amorphous-phase InGaZnO4, In atom (neighbours O at 2.00, 2.13 and 2.15 Å; H at 1.73 Å; nearest metal Zn at 3.29 Å; 1.73 Å from the defect) at an O vacancy holding one H (charge -1; as H on metal; the missing O was bonded to 3 In and 1 Zn; nearest metals Zn at 1.5 Å, Zn at 1.7 Å, Zn at 1.8 Å, Zn at 2.4 Å and Zn at 3.2 Å) by r²SCAN (remark: not checked against measurements; a learned potential made the glass; metals trap two of the electrons, and in HSE06 such forms are almost never as stable as charge +1; includes a lasting rearrangement of the glass; without the cell's charged background, about 0.2 eV higher per unit of positive charge; with the core hole its sign may differ) => initial-state In 1s core-level binding energy shift relative to the In average in the defect-free film 0.01 eV, initial-state In 1s core-level binding energy shift relative to the same atom in the defect-free structure 0.09 eV